Calculated properties

Calculations on TaGeSi in Cm with LDA yield a mean density of states in a window of roughly ±0.4 eV centred on E_F of 0.294 states/eV per atom.

Calculations on a sheet of Hf6Ta2TeSSe14 with revPBE (remark: doubtful) yield a mean density of states in a window of roughly ±0.4 eV centred on E_F of 0.309 states/eV per atom.

With GGA-PBE, we obtain for Ti2NbHf2C5 in R3m a mean density of states in a window of roughly ±0.4 eV centred on E_F of 0.222 states/eV per atom.

Calculations on Au2CaSi2 in Fmmm with r²SCAN yield a mean density of states in a window of roughly ±0.4 eV centred on E_F of 0.275 states/eV per atom.

Calculations on an Al_Si center (site 2 of 5) in NiPt4Si5 in P3m1 (20% Al doping) with LAK yield a mean density of states in a window of roughly ±0.4 eV centred on E_F of 0.340 states/eV per atom.

With LAK, we obtain for a Sn_Ti center in TiHfSe2Te2 in P3m1 (substitution level 1/4) a mean density of states in a window of roughly ±0.4 eV centred on E_F of 0.216 states/eV per atom.

With GGA-PBEsol, we obtain for LuCu5 in I-4m2 (under -2% of biaxial strain in the (001) plane) a mean density of states in a window of roughly ±0.4 eV centred on E_F of 0.463 states/eV per atom.

With LDA, we obtain for a neutral Ge_Si center (next to 3 C) in Si5C4Ge in Cm (30-atom supercell) a mean density of states in a window of roughly ±0.4 eV centred on E_F of 0.084 states/eV per atom.

Calculations on CrAs in Pnma with GGA-PBE yield a mean density of states in a window of roughly ±0.4 eV centred on E_F of 0.579 states/eV per atom, a spin polarisation near the Fermi level of 6.95 % and a maximum local spin moment of 2.351 Bohr magnetons. In the lab, it shows an ordered moment of 1.7 μB (MnP type, for Cr, double-helical magnetic order).

Calculations on a S_P center in Al2Ga2N3P in P3m1 (substitution level 1/4) with PBE+D3(BJ) yield a mean density of states in a window of roughly ±0.4 eV centred on E_F of 0.102 states/eV per atom.

Calculations on a Ti_Mn center in GaMnGe in P4/nmm (25% Ti doping) with TPSS yield a mean density of states in a window of roughly ±0.4 eV centred on E_F of 0.405 states/eV per atom, a spin polarisation near the Fermi level of 20.57 %, a cell spin magnetic moment of 6.664 Bohr magnetons and a maximum local spin moment of 2.466 Bohr magnetons.

With PBE+D3(BJ), we obtain for a neutral V_Si center (site 2 of 2) in Si2CGe in Pmc21 (32-atom supercell) a mean density of states in a window of roughly ±0.4 eV centred on E_F of 0.132 states/eV per atom.

Calculations on Nb3Mo3C5N in P31m with LDA (remark: doubtful: the result may owe much to the strain of another method's geometry) yield a mean density of states in a window of roughly ±0.4 eV centred on E_F of 0.484 states/eV per atom.

With SCAN, we obtain for a neutral C interstitial in Si3CGe2 in P3m1 (24-atom cell) a mean density of states in a window of roughly ±0.4 eV centred on E_F of 0.193 states/eV per atom.

With GGA-PBEsol, we obtain for a (11-20)-oriented film of vanadium monoselenide (VSe) (≈7-Å-thick layer) (remark: not the ground state) a mean density of states in a window of roughly ±0.4 eV centred on E_F of 1.081 states/eV per atom, a spin polarisation near the Fermi level of 42.04 % and a maximum local spin moment of 1.845 Bohr magnetons.

Calculations on Cd substituting for Ag in Na3AgIn2 in Fd-3m (1 in 4) with r²SCAN yield a mean density of states in a window of roughly ±0.4 eV centred on E_F of 0.334 states/eV per atom.

Calculations on a neutral Sb vacancy in SrZn2Sb2 in P-3m1 (30-atom cell) with WC yield a mean density of states in a window of roughly ±0.4 eV centred on E_F of 0.127 states/eV per atom.

Calculations on SnNbSe4 in P-3m1 with r²SCAN yield a mean density of states in a window of roughly ±0.4 eV centred on E_F of 0.325 states/eV per atom.

With GGA-PBE, we obtain for a neutral Hf_Zr center in ZrHfH4 in C2/m (24-atom supercell) a mean density of states in a window of roughly ±0.4 eV centred on E_F of 0.219 states/eV per atom.

With LDA, we obtain for a neutral S_N center in MnNa4N2S in P4/mmm (32-atom supercell) a mean density of states in a window of roughly ±0.4 eV centred on E_F of 0.292 states/eV per atom.

With rSCAN, we obtain for Ba3C in P63/mcm a mean density of states in a window of roughly ±0.4 eV centred on E_F of 0.887 states/eV per atom.

With GGA-PBE, we obtain for Li2Ca2SbAs in Pmm2 a mean density of states in a window of roughly ±0.4 eV centred on E_F of 0.203 states/eV per atom.

Calculations on a neutral Te-on-In antisite in In2GaTe3 in P-3m1 (24-atom cell) with SCAN yield a mean density of states in a window of roughly ±0.4 eV centred on E_F of 0.420 states/eV per atom.

With WC, we obtain for AlTi2C MAX phase a mean density of states in a window of roughly ±0.4 eV centred on E_F of 0.394 states/eV per atom.

With LDA (VWN), we obtain for WCrTi2C4 in R-3m a mean density of states in a window of roughly ±0.4 eV centred on E_F of 0.489 states/eV per atom.

With GGA-PBE, we obtain for Cu2Mg Laves phase a mean density of states in a window of roughly ±0.4 eV centred on E_F of 0.378 states/eV per atom.

Calculations on ReWO6 in P4/mbm with GGA-PBEsol yield a mean density of states in a window of roughly ±0.4 eV centred on E_F of 0.162 states/eV per atom.

With GGA-PBE, we obtain for a neutral N_i center in HfTi2CN2 in P-3m1 (24-atom supercell) a mean density of states in a window of roughly ±0.4 eV centred on E_F of 0.263 states/eV per atom.

With GGA-PBEsol, we obtain for GaFe3Mn3As in P-4m2 a mean density of states in a window of roughly ±0.4 eV centred on E_F of 0.754 states/eV per atom, a spin polarisation near the Fermi level of -2.02 % and a maximum local spin moment of 2.165 Bohr magnetons.

Calculations on an In_Si center (next to 2 Hf, 6 Si and 4 Ti) in Ti3HfSi8 in Amm2 (6.25% In doping) with LDA yield a mean density of states in a window of roughly ±0.4 eV centred on E_F of 0.299 states/eV per atom.

With BLYP, we obtain for NiCo2IrSi4 in Pm a mean density of states in a window of roughly ±0.4 eV centred on E_F of 0.378 states/eV per atom.

Calculations on Fe substituting for Mo in NbMoS2Se2 in P-6m2 (1 in 4) with LDA yield a mean density of states in a window of roughly ±0.4 eV centred on E_F of 0.509 states/eV per atom, a spin polarisation near the Fermi level of 14.05 %, a cell spin magnetic moment of 1.165 Bohr magnetons and a maximum local spin moment of 1.120 Bohr magnetons.